Au(111) [Fm-3m] on RbNdSe2(0001) [R-3m] by r2SCAN+rVV10 with HSE06 band edges (remark: this method failed a lab check: a barrier's change between two metals on one substrate; 4f levels left out) → barrier height Φ_Bn 2.45 eV, barrier height Φ_Bp 0.0622 eV
Fe3C(110) [Pnma] on BaMg2P2(10-11) [P-3m1] by r2SCAN+rVV10 with HSE06 band edges (remark: this method failed a lab check: a barrier's change between two metals on one substrate) → barrier height Φ_Bn -0.00381 eV, barrier height Φ_Bp 1.76 eV
I4/mcm Zr2Ni(110) on Fm-3m Be2C(111) by r2SCAN+rVV10 with HSE06 band edges (remark: this method failed a lab check: a barrier's change between two metals on one substrate) → barrier height Φ_Bn 1.32 eV, barrier height Φ_Bp 0.585 eV
CrO2(100) [P4_2/mnm] on AgAlTe2(110) [I-42d] by r2SCAN+rVV10 with HSE06 band edges (remark: this method failed a lab check: a barrier's change between two metals on one substrate) → barrier height Φ_Bn 1.88 eV, barrier height Φ_Bp 0.0817 eV
TiAl(101) on HfO2(111) (baddeleyite structure) by r2SCAN+rVV10 with HSE06 band edges → barrier height Φ_Bn 1.29 eV
Lu(0001) [P6_3/mmc] on WS2(0001) [P6_3/mmc], coincidence cell 2 by r2SCAN+rVV10 with HSE06 band edges (remark: this method failed a lab check: a barrier's change between two metals on one substrate) → barrier height Φ_Bn 0.553 eV, barrier height Φ_Bp 0.951 eV
Ta2GaC(0001) [P6_3/mmc] on BN(0001) [P6_3/mmc] by r2SCAN+rVV10 with HSE06 band edges (remark: this method failed a lab check: a barrier's change between two metals on one substrate) → barrier height Φ_Bn 2.47 eV, barrier height Φ_Bp 3.05 eV
1L HfSe2 on a ZrSiSe electrode by r2SCAN+rVV10 with HSE06 band edges (remark: this method failed a lab check: a barrier's change between two contacts, against spectra) → barrier height Φ_Bn 0.303 eV, barrier height Φ_Bp 0.833 eV
Al(100) [Fm-3m] on ZnSiN2(010) [Pna2_1] by r2SCAN+rVV10 with HSE06 band edges (remark: this method failed a lab check: a barrier's change between two metals on one substrate) → barrier height Φ_Bn 1.81 eV, barrier height Φ_Bp 3.07 eV
Cd2SeTe(001) with a Ga overlayer by r2SCAN with HSE06 band edges (remark: this method failed a lab check: a barrier's change between two contacts on one III–V crystal; this method failed a lab check: a barrier's change between two nitrides or other such compounds on Si or Ge) → barrier height Φ_Bn -0.0877 eV, barrier height Φ_Bp 1.18 eV
Pm-3m NiAl(110) on P63/mmc MgMoN2(0001), fit 2 by r2SCAN+rVV10 with HSE06 band edges (remark: this method failed a lab check: a barrier's change between two metals on one substrate) → barrier height Φ_Bn 1.52 eV, barrier height Φ_Bp -0.237 eV
Ag(110) [Fm-3m] on Sr2SnS4(010) [Ama2] by r2SCAN+rVV10 with HSE06 band edges (remark: this method failed a lab check: a barrier's change between two metals on one substrate) → barrier height Φ_Bn 1.34 eV, barrier height Φ_Bp 2.25 eV
Gd3Si5 on Ga2AsSb(001) by r2SCAN with HSE06 band edges (remark: this method failed a lab check: a barrier's change between two contacts on one III–V crystal; this method failed a lab check: a barrier's change between two nitrides or other such compounds on Si or Ge; 4f levels left out) → barrier height Φ_Bn -0.209 eV, barrier height Φ_Bp 0.621 eV
P21/c Pd7Se2(001) on Fm-3m SrS(100) by r2SCAN+rVV10 with HSE06 band edges (remark: this method failed a lab check: a barrier's change between two metals on one substrate) → barrier height Φ_Bn 1.71 eV, barrier height Φ_Bp 1.70 eV
Fm-3m PrH2(110) on I4mm BaSrTi2O6(100) [perovskite (110)] by r2SCAN+rVV10 with HSE06 band edges (remark: this method failed a lab check: a barrier's change between two metals on one substrate; 4f levels left out) → barrier height Φ_Bn 0.0345 eV, barrier height Φ_Bp 3.27 eV
Cu(001)/KMgF3(110) (cubic perovskite type) stack by r2SCAN+rVV10 with HSE06 band edges → barrier height Φ_Bn 3.19 eV
CoS2(100) [Pa-3] on Cu2ZnSnSe4(100) [I-4] by r2SCAN+rVV10 with HSE06 band edges (remark: this method failed a lab check: a barrier's change between two metals on one substrate) → barrier height Φ_Bn 0.354 eV, barrier height Φ_Bp 0.409 eV
NiSb(10-10) [P6_3/mmc] on YCuO2(10-10) [P6_3/mmc], coincidence cell 2 by r2SCAN+rVV10 with HSE06 band edges (remark: this method failed a lab check: a barrier's change between two metals on one substrate) → barrier height Φ_Bn 2.53 eV, barrier height Φ_Bp 1.40 eV
Ir on InGaAs2(110) by r2SCAN with HSE06 band edges (remark: this method failed a lab check: a barrier's change between two contacts on one III–V crystal; this method failed a lab check: a barrier's change between two nitrides or other such compounds on Si or Ge) → barrier height Φ_Bn -0.197 eV, barrier height Φ_Bp 0.716 eV
Pm-3m TbMg(100) on I-4 ZnGa2S4(100) by r2SCAN+rVV10 with HSE06 band edges (remark: this method failed a lab check: a barrier's change between two metals on one substrate; 4f levels left out) → barrier height Φ_Bn 1.22 eV, barrier height Φ_Bp 2.35 eV
ZrN(100) [Fm-3m] on LiI(100) [Fm-3m] by r2SCAN+rVV10 with HSE06 band edges (remark: this method failed a lab check: a barrier's change between two metals on one substrate) → barrier height Φ_Bn 1.08 eV, barrier height Φ_Bp 3.89 eV
MnPt(101) [P4/mmm] on MgF2(101) [P4_2/mnm] by r2SCAN+rVV10 with HSE06 band edges (remark: this method failed a lab check: a barrier's change between two metals on one substrate) → barrier height Φ_Bn 3.55 eV, barrier height Φ_Bp 6.08 eV
Fd-3m ScNi2(111) on R-3m B6O(0001) by r2SCAN+rVV10 with HSE06 band edges (remark: this method failed a lab check: a barrier's change between two metals on one substrate) → barrier height Φ_Bn 0.553 eV, barrier height Φ_Bp 2.25 eV
1L arsenene on a Pt(100) electrode by r2SCAN+rVV10 with HSE06 band edges (remark: the sheet didn't stay whole; this method failed a lab check: a barrier's change between two contacts, against spectra) → barrier height Φ_Bn 0.904 eV, barrier height Φ_Bp 1.20 eV